Calculated properties

cobalt disilicide (Fm-3m, No. 225), (111) cleavage through a layer of substitutional Mn on Co sites, fluorite-type structure, 2.05 Mn per nm² (1 per 4 primitive surface cells), charge-neutral cell, cleaved between atomic planes 1.53 Å apart, Si-terminated on both sides | r2SCAN (remark: not checked against measurements) | E_seg per Mn atom (bulk → relaxed cleavage surface, negative values weaken cohesion): -0.39 eV | change in relaxed work of separation ΔW_sep/W_sep,0 relative to the pure crystal: -3.8 % | Griffith work of fracture after relaxation (both fracture surfaces together): 3.23 J/m²